DFT results

transition-state theory on HSE06-D3(BJ)//r²SCAN+rVV10 with a ωB97M-V cluster correction gives the etch step (*O)SiF3 + HF(g) → *OH + SiF4(g) (HF breaking the last Si-O back bond; once the site has reacted with 2 HF) on a-SiO2 surface at a coverage of 4.1 F nm⁻² (four-coordinate Si site, Si-F = 1.56/1.57/1.57 Å and Si-O = 1.60 Å in the initial state, 1.60 Å bond dissociates, 1.45 nm² periodic cell) (remark: r2SCAN+rVV10 missed its lab check on barriers; one patch of a glass that a learned potential made; one site of one small amorphous model; the surface is metastable, as it has a lower form) a log₁₀ of the barrier-crossing rate (s⁻¹ per free site) from the gas phase at 25 °C and 1 Torr of -11.3, a log₁₀ of the barrier-crossing rate (s⁻¹ per free site) from the gas phase at 250 °C and 1 Torr of -5.6, a log₁₀ of the barrier-crossing rate (s⁻¹ per free site) from the gas phase at 600 °C and 1 Torr of -2.5, a log10 of the rate constant in s⁻¹ for reaction from the adsorbed state at 25 °C of -6.8, a log10 of the rate constant in s⁻¹ for reaction from the adsorbed state at 250 °C of 1.0 and a log10 of the rate constant in s⁻¹ for reaction from the adsorbed state at 600 °C of 5.1. r2SCAN predicts that Co on Au's site at the top of the slip by 1/6[11-2] on (111) in Au [Fm-3m] has a magnetic moment of the cobalt atom on the lattice site closest to the fault of 2.06 Bohr magnetons and a magnetic moment of Co far from the fault of 2.06 Bohr magnetons.